Calculated properties

(101) surface of α-cristobalite SiO2 with a single-silanol density of 4.9 nm⁻², V atom (in Cl2HOV; bonded to O and 2 Cl, and to O of the surface) of the adsorbed product of the step O-VCl3* + H2O → O-VCl2(OH)* + HCl (earlier: VCl4 binds at O-H and loses Cl as HCl), adsorbate coverage of 0.61 per nm²
functional: r2SCAN ΔSCF on r2SCAN+rVV10 geometries
remark: its lab check passed, but had no case like this; its calibration, in a metal, may not carry over; the product may have lower forms; less sure, as electrons probably drifted into a level that the hole pulls down; about the mean of a spin-split line; less sure for a transition metal in a compound
core-level V 2p3/2 binding energy (from the vacuum level of the adsorbate-free surface, calibrated to one measured line): 522.51 eV